{"compound": "MoVTe4", "space_group": "P-3m1, #164", "system": "biaxial ε∥ = +1%, (0001) plane", "method": "rev-vdW-DF2", "calculated band gap Eg [eV]": 0.00}
{"compound": "Hg3Zn5S6Se2", "space_group": "P3m1, #156", "system": "biaxial ε∥ = -0.8%, (0001) plane", "method": "DFT-PBEsol", "calculated band gap Eg [eV]": 0.00}
{"compound": "Ac2O3", "space_group": "P-3m1, #164", "system": "biaxial ε∥ = -3%, (0001) plane", "method": "hybrid DFT (HSE06)", "calculated band gap Eg [eV]": 4.89}
{"compound": "Mg4Mn3S6Se", "space_group": "R3m, #160", "method": "DFT (r2SCAN)", "remark": "doubtful: two programs disagree under PBEsol", "calculated band gap Eg [eV]": 1.27}